First-principles data

GFN1-xTB (tight binding) predicts that trigonal HfSi5C6 (space group P3m1) (remark: doubtful) has an electron effective mass of 7.83 mₑ.
r²SCAN predicts that trigonal Lu2BiLaO6 (space group P-3m1) has an electron effective mass of 0.54 mₑ.
GGA-PBEsol predicts that TaSbO5 (space group Amm2) has an electron effective mass of 0.47 mₑ.
GGA-PBE predicts that cubic Ca3NP (space group Pm-3m) has an electron effective mass of 0.27 mₑ.
GGA-PBEsol gives rhombohedral KAsSiO (space group R3m) an electron effective mass of 0.33 mₑ.
PBE+D3 gives tetragonal K2IBr (space group P4/mmm) an electron effective mass of 0.32 mₑ.
GGA-PBEsol predicts that monoclinic InYSc2O6 (space group Cm) has an electron effective mass of 0.53 mₑ.
PBE+D2 predicts that trigonal Ge5Si7 (space group P3m1) has an electron effective mass of 0.25 mₑ.